## IrAl (CsCl prototype), Σ5 (310)[001] symmetric tilt GB, P on Ir site, substituting on the most compressed Ir site, one solute atom per 0.85 nm²
r2SCAN results
remark: not checked against measurements
segregation energy from a substitutional site in bulk IrAl (negative if bound): -0.66 eV